Calculated properties

| Crystal | Case | Theory | Result |
|---|---|---|---|
| gas-phase abstraction Rh(MeCp)(chd) + NH2 → Rh(cyclo[C(CH2)CHCHCHCH])(chd) + NH3 | chd: 1,3-cyclohexadiene | ωB97X-D3(BJ) | first product's Hirshfeld charge on rhodium 0.33 e; r_N–H (new bond in product 2) 1.01 angstrom; Mayer bond index for the N-H bond formed in the second product 1.00; N Hirshfeld charge (product 2) -0.33 e |
| the gas-phase abstraction Rh(MeCp)(chd) + Cl → Rh(cyclo[C(CH2)CHCHCHCH])(chd) + HCl | chd: 1,3-cyclohexadiene | ωB97X-D3(BJ) | first product's Hirshfeld charge on rhodium 0.33 e; r_Cl–H (new bond in product 2) 1.28 angstrom; Mayer bond index for the Cl-H bond formed in the second product 0.99; Cl Hirshfeld charge (product 2) -0.13 e |